Computed values

thermal ALD of Pt on Pt(111) from Pt(CH3)3Cp, then chd, doses: 10 Pa for 2 s then 100 Pa for 10 s, with 5 s purges, chd: 1,3-cyclohexadiene; a mean-field microkinetic model on rev-vdW-DF2 (worse than guessing on published processes) (remark: this model missed its lab check; the precursor already loosens a ligand as it lands; the model has no sink for the precursor's carbon, so any that stays limits growth; self-limited growth); net number of Pt atoms deposited per unit area per cycle at 100 °C 1.0 atoms/nm²